clean Al(110) + 1.1 O/nm², recoil ejection of AlO from the surface, kick along the outward normal to the group AlO as a whole with ligands that it shared with its neighbours, which has 6 Al-Al and 2 O-Al bonds to the surface and whose Al lies 0.43 Å below the highest atom, 0.90 nm² cell at 0 K
functional: r2SCAN molecular dynamics
remark: not checked against measurements
kinetic energy left in the outward centre-of-mass motion of Al₂O once free of the surface, estimated for a recoil of 6.105 eV: 0.16 eV
kinetic energy left in the outward centre-of-mass motion of Al₂O once free of the surface, estimated for a recoil of 7.485 eV: 0.93 eV
kinetic energy left in the outward centre-of-mass motion of Al₂O once free of the surface, estimated for a recoil of 8.539 eV: 1.57 eV